Simulation summary

amorphous-phase InGaZnO4, Ga atom (bonded to 4 O; 2.23 Å from the defect) at an O vacancy (charge +2; the missing O was bonded to 1 In, 2 Ga and 1 Zn; nearest metals Ga at 2.2 Å, Ga at 2.2 Å, In at 2.3 Å, Zn at 2.7 Å and In at 3.3 Å)
functional: r²SCAN
remark: such values missed their lab check; a learned potential made the glass
⁷¹Ga C_Q: -6.6 MHz
asymmetry parameter η of the electric field gradient tensor: 0.36